## MnVO₃ in P-1
r2SCAN results
bulk modulus: 169 GPa

## rhombohedral SmAlO₃
r2SCAN results
shear modulus of elasticity: 130 GPa
E: 324 GPa
lab value: SmAlO3 (perovskite, Pnma): shear modulus 123 GPa (isotropic aggregate)

## RaZrO3 in Pm-3m
r2SCAN results
mass density: 7.92 g/cm^3
formation energy ΔE_cp relative to the most competing phases: -53 meV/atom
atomization energy per atom: 6.64 eV per atom

## Sr₂NiIrO₆ in Pmn2₁
r2SCAN+U results
maximum magnetic moment on an individual atom: 1.65 μB
magnetization: 0.00 T
min(E_non-FM) − E_FM: -35 meV per magnetic atom